Sn$_{3}$Si$_{3}$CGe$_{5}$ (Cm), neutral $\mathrm{V_{Sn}}$ center (next to 1 C), 36-atom cell, from the pure elements
functional: PET-OMat-S (machine-learned potential)
formation energy: 2.02 eV

ordered WS$_{1.5}$Te$_{0.5}$, $\mathrm{Se_{S}}$ center (site 2 of 3) in a sheet, 8.33% Se
functional: hybrid DFT (HSE06)
remark: doubtful
CBM depth below vacuum: 4.15 eV

ordered In$_{0.2}$Al$_{0.8}$Sb (I$\bar{4}$m2)
functional: WC
calculated E$_{g}$^dir: 1.049 eV

SrCa3Zn2 (P4mm)
functional: PBEsol+D3(BJ)
N(E) within ~0.4 eV of E$_{F}$: 0.853 states/eV per atom

double perovskite Ba$_{2}$ZnReO$_{6}$
functional: MS-B86bl
calculated maximum bandgap in the neighbourhood of the Fermi energy: 2.005 eV
calculated ε(lowest unoccupied) − ε(highest occupied): 0.000 eV

HfAuAg (P4/nmm)
functional: HSE12s
N(E) within ~0.4 eV of E$_{F}$: 0.357 states/eV per atom

ScTaC2 (Pmmn), B substituting for C (next to 2 Sc and 4 Ta), 12.5% B
functional: DFT (r2SCAN)
N(E) within ~0.4 eV of E$_{F}$: 0.213 states/eV per atom

PtPdCu$_{6}$ (P4/mmm), neutral $\mathrm{Pd_{Pt}}$ center, 32-atom cell, from the pure elements
functional: r²SCAN+SOC
remark: doubtful: it includes the strain energy of another functional's geometry
formation energy: 0.16 eV

Y5SbBi4 (I4/m), (110) surface, 13.9 Å film
functional: OFR2
remark: doubtful: it includes the strain energy of another functional's geometry
surface energy: 0.87 J/m2

NiAu$_{4}$ (I4/m)
functional: DFT (LDA)
N(E) within ~0.2 eV of E$_{F}$: 0.491 states/eV per atom

Hf$_{5}$C$_{3}$Sn$_{2}$ (C2/m)
functional: r²SCAN+D3(BJ)+SOC
N(E) within ~0.4 eV of E$_{F}$: 0.263 states/eV per atom

RuFeRhGa (F$\bar{4}$3m)
functional: DFT (PBEsol)
N(E) within ~0.2 eV of E$_{F}$: 0.556 states/eV per atom
mean Fermi velocity ⟨v$_{F}$⟩: 3.284 10⁵ m/s
electron spin polarization in an energy window around E$_{F}$: 70.17 %
isotropic shear modulus μ (Hill approximation): 105.7 GPa
isotropic Young's modulus in the Voigt–Reuss–Hill (VRH) scheme: 275.5 GPa
elastic modulus C$_{11}$: 333.8 GPa

InAl$_{3}$P$_{2}$Sb$_{2}$(11$\bar{2}$0) (R3m), 8.4 Å film
functional: hybrid DFT (HSE06)
E$_{vac}$ − E$_{VBM}$: 5.55 eV

GeSbTe$_{3}$ (P2$_{1}$/m), 2D sheet, 1 layer
functional: rVV10
cleaving energy: 0.50 J/m2

Ti$_{3}$InN (R$\bar{3}$m), $\mathrm{Ag_{Ti}}$ center, 1 in 21
functional: DFT (r2SCAN)
substitution energy E$_{sub}$: 2.11 eV

Ba$_{9}$SrCa$_{2}$ (P4/mmm), neutral $\mathrm{Ba_{Ca}}$ center, 24-atom cell
functional: BEEF-vdW
N(E) within ~0.4 eV of E$_{F}$: 1.507 states/eV per atom

calcium metagermanate perovskite (Pnma), substitutional vanadium on the germanium site, 1 in 8
functional: DFT (r2SCAN)
total spin moment m$_{s}$ of the cell: 1 Bohr magnetons
max. atomic spin moment m$_{s}$: 0.835 Bohr magnetons

MgScSe$_{2}$ (R3m), $\mathrm{Cl_{Se}}$ center (site 1 of 2), 1 in 14
functional: BEEF-vdW
N(E) within ~0.4 eV of E$_{F}$: 0.524 states/eV per atom

Cd$_{3}$Zn$_{3}$SSe$_{5}$ (P1)
functional: hybrid DFT (HSE06)
calculated maximum bandgap in the neighbourhood of the Fermi energy: 1.955 eV
calculated ε(lowest unoccupied) − ε(highest occupied): 1.955 eV

zinc titanium nitride (I$\bar{4}$2d), neutral $\mathrm{Zn_{Ti}}$ center, 40-atom cell
functional: DFT (PBEsol)
total spin moment m$_{s}$ of the cell: 1.997 Bohr magnetons
max. atomic spin moment m$_{s}$: 0.189 Bohr magnetons

TiTa$_{2}$Nb$_{2}$C$_{4}$ (Cm)
functional: DFT (r2SCAN)
calculated E$_{g}$: 0.00 eV

LiNbWO$_{6}$ (P$\bar{4}$2$_{1}$m), neutral $\mathrm{W_{Li}}$ center, 36-atom cell, from the pure elements
functional: DFT (r2SCAN)
formation energy: 3.52 eV

Ti$_{2}$NbMn$_{3}$ (P4/mmm), neutral $\mathrm{V_{Mn}}$ center (next to 4 Nb and 4 Ti), 24-atom cell, from the pure elements
functional: DFT (PBEsol)
formation energy: 2.00 eV

Pd2NiZn (P4/mmm), neutral Zn-on-Pd antisite, 32-atom cell, from the pure elements
functional: hybrid DFT (HSE06)
remark: doubtful: it includes the strain energy of another functional's geometry
formation energy: 0.14 eV

Pb4SSeTe2 (Cm, monoclinic), (010) face, film thickness 6.6 Å
functional: sX-LDA
calculated E$_{g}$^dir: 0.812 eV

CaOBr (C2/m)
functional: DFT (LDA)
remark: doubtful
m$_{e}$*: 1.34 m0

PdAg3 (P63/mmc), Zn substituting for Ag, 1 in 18
functional: DFT (PBEsol)
N(E) within ~0.4 eV of E$_{F}$: 0.269 states/eV per atom

Ti$_{2}$NbZn (I4/mmm), neutral $\mathrm{N_{i}}$ center, 36-atom cell
functional: HISS
N(E) within ~0.4 eV of E$_{F}$: 0.572 states/eV per atom

Rb$_{2}$MoWBr$_{12}$ (R$\bar{3}$m)
functional: hybrid DFT (HSE06)
max. atomic spin moment m$_{s}$: 0.973 Bohr magnetons

V$_{8}$Mo(101) (I4/mmm), 11.3 Å film
functional: hybrid DFT (HSE06)
work function φ: 3.79 eV

Li3YAs2 (C2/m), Ge substituting for As, 1 in 8
functional: hybrid DFT (HSE06)
calculated maximum bandgap in the neighbourhood of the Fermi energy: 0.316 eV
calculated ε(lowest unoccupied) − ε(highest occupied): 0.000 eV

BaPdLiZn (R3m)
functional: DFT (r2SCAN)
V/N: 24.5 Å3/atom